* ZnTiNb₂O₈ in #3, point defect Al_Zn, 1 in 4: DFT-PBEsol total spin moment m_s of the cell 1 Bohr magnetons, largest local spin magnetic moment μ_spin 0.112 Bohr magnetons
* Rb₂VF₄ in #139, point defect Vac_Rb[0], 28-atom cell: DFT-PBEsol (remark: doubtful) total spin moment m_s of the cell 0.090 Bohr magnetons, largest local spin magnetic moment μ_spin 2.146 Bohr magnetons
* ZnTiN2 in I-42d, neutral Zn vacancy, 40-atom cell: DFT-r2SCAN total spin moment m_s of the cell 2 Bohr magnetons, largest local spin magnetic moment μ_spin 0.274 Bohr magnetons
* Ba₃InSe₄Br in #69, point defect Sb_Se, 1 in 16: DFT-PBEsol total spin moment m_s of the cell 1 Bohr magnetons, largest local spin magnetic moment μ_spin 0.250 Bohr magnetons
* Cs₂MgI₄ in #139, point defect V_Mg[0], 35-atom cell: DD-RSH-CAM (remark: doubtful) total spin moment m_s of the cell 2 Bohr magnetons
* RbNaZnS₂ in #15, point defect Ag_Zn, 1 in 6: DFT-r2SCAN total spin moment m_s of the cell 1 Bohr magnetons, largest local spin magnetic moment μ_spin 0.209 Bohr magnetons
* Sc₃GaAl₄N₈ in #8, point defect V_N[0] (site 2 of 8), 32-atom cell: r2SCAN+rVV10 (remark: doubtful) total spin moment m_s of the cell 0.500 Bohr magnetons, largest local spin magnetic moment μ_spin 0.053 Bohr magnetons
* LaCoN3 in C2/m, Fe substituting for Co, 12.5% Fe: BEEF-vdW total spin moment m_s of the cell 0.998 Bohr magnetons, largest local spin magnetic moment μ_spin 1.097 Bohr magnetons